1. bare TiO2 anatase (001), etch step HF(g) → F (on 1 Ti) + H (on 1 O), with the surface's Ti-O parted (HF splitting its H-F bond, starting over Ti and O), 1.28 nm² supercell: r2SCAN+rVV10 (remark: not checked against measurements; no saddle was found; the surface is metastable, as it has a lower form) activation barrier relative to the initial state 0.00 eV
2. m-O2Zr, N(O)–N(O) complex, lowest-energy structure taken separately for each charge: HSE06 (remark: the spin is unsure; the supercell may bias an open shell's anisotropy; its two charges lie on unlike sites or axes; not checked against measurements) (+3/+2) charge transition level above the VBM at -1.5% hydrostatic volume change 2.312 eV, (+3/+2) charge transition level above the VBM at +1.5% hydrostatic volume change 2.346 eV, defect level E(+3/+2) − E_v, (001) biaxial strain of -2% 2.387 eV, defect level E(+3/+2) − E_v, (001) biaxial strain of +2% 2.274 eV, CTL (+3/+2) referenced to the valence band edge at -1% strain, uniaxial loading along [100] 2.334 eV, CTL (+3/+2) referenced to the valence band edge at +1% strain, uniaxial loading along [100] 2.295 eV
3. elementary step CH3CH2OH* ⟶ CH2CH2OH* + H* on a Ru(0001) surface precovered with 1,5-cyclooctadiene at 1.3 nm⁻², 1.59 nm² cell, cod: 1,5-cyclooctadiene: RPBE//rev-vdW-DF2 (remark: any barrier to entering the layer is left out) transition-state level on the energy profile, with the gas-phase reactant as zero 1.11 eV
4. Si3H8* → SiH3SiH2SiH2* + H* on I-precovered, Si-terminated TaSi2(10-12) (6.5 I/nm²), supercell area of 1.53 nm²: harmonic transition-state theory on r2SCAN+rVV10//rev-vdW-DF2 (remark: the same calculation in rev-vdW-DF2 missed its lab check on clean surfaces' barriers; the surface itself rearranges; an adsorbed state may be short-lived; it may split as it lands; the search may have missed a lower arrangement of the layer; the barrier may be far too high, as the top wasn't joined to the reactant; no saddle, as the path falls straight to the products; further bonds break past the saddle) log10 k_fwd (s⁻¹) at 200 °C -8.9, log10 k_fwd (s⁻¹) at 300 °C -5.5, log10 k_fwd (s⁻¹) at 400 °C -3.1
5. bare Ge(100), with buckled dimers (p(2×2)), one impact of a neutral 50 eV Ar atom, incident along the normal, aimed at a point 0.1 Å from the highest Ge atom, on a line that passes 0.10 Å from Ge at the top and 1.87 Å from Ge 1.6 Å below the top, slab at 0 K, depths below the host's highest atom, negative above it: r2SCAN molecular dynamics (remark: one trajectory, not a mean) E_k(slab) after 33.7 fs 42.28 eV, E_k(slab) after 47.5 fs 40.98 eV, E_k(slab) after 62 fs 32.21 eV, E_k(slab) after 102.4 fs 31.50 eV, E_k(slab) after 434.3 fs 3.86 eV
6. amorphous Si3N4 substrate covered with NH2 at 4.3 per nm² and NH at 4.3 per nm², etch step (*N)Si(OH)3 + H2O(g) + H2O(g) → *NH + H2O(g) + Si(OH)4(g) (H2O breaking the last Si-N back bond, with a second H2O as the proton's relay; once the site has reacted with 2 H2O), at the Si atom initially coordinated to three O at 1.63, 1.64 and 1.64 Å and one N at 1.71 Å, breaking the 1.71 Å bond, 1.16 nm² supercell: rev-vdW-DF2//r2SCAN+rVV10 (remark: not checked against measurements; one patch of a glass that a learned potential made; one site of one small amorphous model; the surface is metastable, as it has a lower form) total adsorption energy of the two co-adsorbed reactants (negative for exothermic adsorption) -1.17 eV
7. Sb/Al(110) (single adatom): RPBE (remark: the same calculation in r2SCAN+rVV10 missed its lab check on barriers) lowest hopping diffusion barrier 0.630 eV, hopping diffusion barrier along the second easiest direction 0.636 eV, exchange diffusion barrier with a surface atom 0.671 eV
8. AlN(0001) with NH2 and NH3 coadsorbed in a 3:1 ratio and occupying all top-layer Al sites, band of the Al-N stretch of NH3 bonded to Al (mixed with the motion of the slab's own bonds; wag of NH2 bonded to Al; 5 modes per cell), 1.0 nm² surface cell: PBEsol (remark: the slab has an unscreened polarization field) avg. bond length (stretching bonds) 1.931 Å
9. diffusion of nitrogen along the Σ5 (310)[001] symmetrical tilt grain boundary in body-centered cubic tantalum: r2SCAN (remark: this method missed its lab check) sum of migration energy along [001] and any defect formation energy 1.40 eV, sum of migration energy along [1-30] and any defect formation energy 1.40 eV, activation energy in the easiest direction minus the bulk value -0.15 eV, ΔQ + E_seg for the direction of lowest activation energy, with ΔQ = Q_gb − Q_bulk -0.67 eV
10. NZr (Fm-3m), Ar(i), ground-state configuration, Ar substitutes on the N sublattice and kicks the N atom out, 4 N + 6 Zr nearest neighbours, N atoms displaced from ideal positions: r2SCAN lowest of the three local vibrational mode energies of Ar (host atoms fixed) 37 meV, Ar vibrational energy ħω (middle of three modes, frozen host lattice) 37 meV, highest Ar vibrational frequency ħω in the rigid-lattice approximation 40 meV
11. heavily germanium-doped GaP (F-43m, 1.5×10²¹ dopant atoms/cm³ on 6.25% of the phosphorus sites), periodic neutral impurities, r2SCAN lattice of the undoped host, spin-orbit coupling neglected: HSE06 on r2SCAN geometries (remark: this method missed its lab check) calculated doping-induced band gap change between the host-like band edges -0.268 eV
12. AsGa, O(As)–H(i) complex, charge +2, Cs symmetry, local vibrational mode: the 3rd highest of 5, a bend or wag of H across its bond to O: r2SCAN fraction of the mode's kinetic energy localized on the defect's H atom 0.81, fraction of the mode's kinetic energy localized on the defect's O atom 0.17, displacement angle θ relative to ⟨100⟩ (defect H) 12 deg
13. gas-phase abstraction NbH3Cp2 + CH3 → NbH2Cp2 + CH4: ωB97M-V//ωB97X-D3(BJ) (remark: this method missed its lab check on activation energies) activation enthalpy ΔH‡ at 298 K for the doublet pathway from isolated reactants 4.4 kJ/mol
14. amorphous In-Zn-O with In:Zn = 1:1, O atom (bonded to 3 In and 2 Zn; 3.30 Å from the defect) at an O vacancy holding two H (charge +2; as one H on metal and a hydroxyl; the missing O was bonded to 3 In; nearest metals In at 1.9 Å, In at 2.3 Å, In at 2.7 Å, Zn at 3.3 Å and Zn at 3.4 Å): r2SCAN (remark: not checked against measurements; a learned potential made the glass; includes a lasting rearrangement of the glass; without the cell's charged background, about 0.2 eV higher per unit of positive charge; with the core hole its sign may differ) initial-state ΔBE(O 1s) vs. the O mean in the defect-free film -0.05 eV, initial-state contribution to the O 1s binding energy shift, referenced to the same atom with no defect present 0.10 eV
15. gaseous As(SMe)3, name: tris(methanethiolato)arsine: binary-encounter-Bethe (BEB) theory on Hartree-Fock orbitals with an ωB97M-V threshold (remark: this method missed its lab check) peak electron-impact TICS 23.5 Å²
16. gaseous MgCl(SH), name: chloro(sulfanyl)magnesium: binary-encounter-Bethe (BEB) theory on G0W0 levels//ωB97X-D3(BJ) (remark: not checked against measurements) Maxwellian EII rate coefficient at kT_e = 2 eV 3.7e-16 m³/s, Maxwellian EII rate coefficient at kT_e = 3 eV 3e-15 m³/s, Maxwellian EII rate coefficient at kT_e = 5 eV 1.9e-14 m³/s, Maxwellian EII rate coefficient at kT_e = 10 eV 8.8e-14 m³/s
17. amorphous In-Ga-O with In:Ga = 1:5, Ga atom (bonded to 4 O at 1.83 to 1.89 Å), quenched structure 8, no defects: HSE06 on r2SCAN geometries (remark: such values missed their lab check; a learned potential made the glass) ⁷¹Ga quadrupolar coupling constant C_Q 30.1 MHz
18. reaction Ni(iPr-amd)2* → Ni(iPr-amd)* + iPr-amd* on Al/Ni-terminated NiAl(110) precovered with 3.0 C2H5 per nm², 1.64 nm² cell, iPr-amd: N,N'-diisopropylacetamidinate: RPBE//rev-vdW-DF2 (remark: the surface itself rearranges; the clean surface was searched harder than the layer; DFT didn't follow the whole path; it binds differently on the clean surface) ΔE_TS relative to the clean surface (gas-phase reference for both) 1.90 eV
19. aqueous [Ag(C3H4N2)2]⁺ ion, linear, singlet, ligand bound by 2 ring N, protonated at ring N ×2; ligand, in any protonation state: pyrazole: ωB97M-V/SMD//B3LYP-D4 with no outer waters HOMO energy -9.697 eV, ε_LUMO (orbital may be diffuse) 0.833 eV, gas-to-solution transfer energy (continuum solvent model) -210.2 kJ/mol, dipole moment about the center of mass 1.39 D
20. gaseous SeBr3, name: selenium tribromide: binary-encounter-Bethe (BEB) theory on Hartree-Fock orbitals with an ωB97M-V threshold (remark: this method missed its lab check) peak electron-impact TICS 15.5 Å²
21. aqueous-phase Si–N bond cleavage of Si(OSiH3)2(NH2)–NHSiH3 (silicon oxynitride cluster) by OH⁻ in the presence of N(CH3)4⁺, associative mechanism, 3 additional explicit waters, preformed etchant complex at 1 mol/L: ωB97M-V/C-PCM//B3LYP-D4 (remark: this method missed its lab check; probably overstates the barrier, as another protonated group would leave first; ωB97M-V's Si-N barriers are far below those from measured etch rates) ΔG‡(25 °C, largest rise from reactants or any earlier minimum, incl. off-path) 45.6 kJ/mol, log10(k_Eyring/s⁻¹) per bond at 25 °C with 1 mol/L pre-associated etchant 4.8
22. substitutional Rh on one Si site 0.4 Å below the Si-terminated ZrSi2(021) surface, unit-cell axes c < a < b, Rh not retained on the lattice site: RPBE on rescaled rev-vdW-DF2 geometries (remark: the same calculation in rev-vdW-DF2 missed its lab check on pure metals) formation energy of substitutional Rh on the Si site (referenced to the elemental solids) -1.27 eV, energy of the impurity at this site relative to the same kind of site 5.3 Å deep (negative means more stable here) -1.50 eV
23. GeSe2 (amorphous), reaction Ge-Se + HCl → Ge-Cl + H-Se of one molecule with one Ge-Se bond, at the transition state, at one 2.4 Å Ge–Se bond picked for a low product, with the attacked Ge bonded to 4 Se, and the leaving Se to 2 Ge at 79° to the bond: r2SCAN+rVV10 (remark: a learned potential made the glass; the highest of 3 saddles) wavenumber of the imaginary mode with the remaining glass immobilised 386 cm⁻¹, Ge–Se distance (attacked atom to leaving atom) 2.50 Å, distance of the molecule's chlorine atom from the attacked germanium atom 3.29 Å, separation of the migrating hydrogen from the molecule-derived chlorine 2.18 Å, d(Se_leaving–H_transferred) 1.51 Å
24. Al3Ti (I4/mmm), free-standing 2.88 nm thick (101) film, D022 structure, 33 atomic layers, both faces Al-terminated and cut 0.87 Å above the next Al layer: r2SCAN (remark: this method missed its lab check on elements' work functions) work function Φ 4.06 eV